When Ca2P2S6 (P21/c, #14) is calculated with the study of doping limits (r²SCAN, against HSE06's band edges), the n-type doping limit below the CBM is 1.59 eV. We ran the study of doping limits (r²SCAN+rVV10, against HSE06's band edges) on CdBeS2 (Pna21, #33) and found that its n-type doping limit below the CBM is 0.49 eV and its p-type doping limit above the VBM is -0.23 eV. When orthorhombic BaCu2Se2 is calculated with the study of doping limits (r²SCAN, against HSE06's band edges), the n-type doping limit below the CBM is 1.28 eV, the p-type doping limit above the VBM is -0.60 eV and the higher of the two doping limits, each measured into the gap from its band edge is 1.28 eV. When RbCu2TaTe4 (Ama2, #40) is calculated with the study of doping limits (r²SCAN+rVV10, against HSE06's band edges), the n-type doping limit below the CBM is 0.35 eV and the p-type doping limit above the VBM is -0.31 eV. We ran the study of doping limits (r²SCAN+rVV10, against HSE06's band edges) on YInSe3 (R3m, #160) and found that its n-type doping limit below the CBM is -0.42 eV and its p-type doping limit above the VBM is 0.38 eV. When Ba2WO5 (Pnma, #62) is calculated with the study of doping limits (r²SCAN, against HSE06's band edges), the n-type doping limit below the CBM is -0.17 eV and the p-type doping limit above the VBM is 1.51 eV. When zinc monoxide is calculated with the study of doping limits (r²SCAN, against HSE06's band edges), the n-type doping limit below the CBM is -1.87 eV, the p-type doping limit above the VBM is 0.03 eV and the lower of the n-type and p-type doping limits is -1.87 eV. When BaGa2Se4 (Cccm, #66) is calculated with the study of doping limits (r²SCAN+rVV10, against HSE06's band edges), the n-type doping limit below the CBM is -0.06 eV and the p-type doping limit above the VBM is 0.16 eV. When Cu2CdSiTe3S (Cm) is calculated with the study of doping limits (r²SCAN+rVV10, against HSE06's band edges), the n-type doping limit below the CBM is 0.82 eV, the p-type doping limit above the VBM is -0.21 eV and the lower of the n-type and p-type doping limits is -0.21 eV. When HgZn2Te3 (Cc, #9) is calculated with the study of doping limits (r²SCAN+rVV10, against HSE06's band edges), the n-type doping limit below the CBM is 0.313 eV and the p-type doping limit above the VBM is -0.45 eV. We ran the study of doping limits (r²SCAN, against HSE06's band edges) on cubic barium metastannate (Pm-3m, #221) and found that its n-type doping limit below the CBM is -1.80 eV and its p-type doping limit above the VBM is 0.76 eV. We ran the study of doping limits (r²SCAN, against HSE06's band edges) on CuCdVO4 (Cmcm, #63) and found that its n-type doping limit below the CBM is 1.40 eV and its p-type doping limit above the VBM is -0.15 eV. When Sr3GeS4 (Pmn21, #31) is calculated with the study of doping limits (r²SCAN+rVV10, against HSE06's band edges), the n-type doping limit below the CBM is 1.38 eV and the p-type doping limit above the VBM is 0.28 eV. When Cs2LiSbCl6 (Fm-3m) is calculated with the study of doping limits (r²SCAN+rVV10, against HSE06's band edges), the n-type doping limit below the CBM is 2.17 eV. When AgCuIn2Te2Se2 (C2, #5) is calculated with the study of doping limits (r²SCAN+rVV10, against HSE06's band edges), the n-type doping limit below the CBM is 0.09 eV and the p-type doping limit above the VBM is -0.09 eV. When BiOS (I4/mmm, #139) is calculated with the study of doping limits (r²SCAN+rVV10, against HSE06's band edges), the n-type doping limit below the CBM is -0.39 eV and the p-type doping limit above the VBM is 0.10 eV.